Simulation summary

formula	space group	system	method	remark	result
gas-phase dissociative ionization e⁻ + LaPhCl2 → LaPhCl + Cl⁺ + 2 e⁻	-	-	B2GP-PLYP-D3(BJ)//ωB97X-D3(BJ)	not checked against measurements	thermochemical threshold energy at 0 K 18.21 eV
breaking of the silicon-silicon bond in SiH(SiH3)2-SiH3 (a molecular model of silicon) by the F⁻ ion in water	-	2 further explicit waters, etchant at 1 mol/L, associative path	LC-ωPBE-D3(BJ)/SMD//B3LYP-D4	this method missed its lab check	Gibbs energy barrier at 25 °C (largest rise from the reactants or any minimum reached first) 118.7 kJ/mol; log10 of the Eyring rate per bond in s⁻¹ (25 °C, 1 mol/L of etchant) -8.0
MoP	P-6m2	cleavage on the (10-10) plane, WC-type structure, cut between atomic planes 1.87 Å apart, with P outermost on one side and Mo on the other	DFT (r2SCAN)	r2SCAN probably overstates the clean faces' magnetism	rigid separation energy (at a rigid opening of 1.05 Å) 3.296 J/m²; rigid separation energy (at a rigid opening of 1.4 Å) 4.079 J/m²; rigid separation energy (at a rigid opening of 1.9 Å) 4.656 J/m²; rigid separation energy (at a rigid opening of 2.6 Å) 4.962 J/m²; rigid separation energy (at a rigid opening of 3.6 Å) 5.091 J/m²; rigid separation energy (rigidly separated, far apart) 5.148 J/m²
HfSiO4	I41/amd	Co on Hf's site, charge -1, spin 2, about C2v symmetry, nucleus: Co with 6 O at 2.03 to 2.12 Å, part of the defect and with the most spin	r2SCAN on HSE06 geometries	transition-metal guests' couplings missed their lab check; the orbital term is left out, and may be large; in a test radical the isotropic part was over 25% off the all-electron value	isotropic ⁵⁹Co hyperfine coupling a -143 MHz; axial ⁵⁹Co hyperfine coupling b (A∥ = a + 2b) 41.7 MHz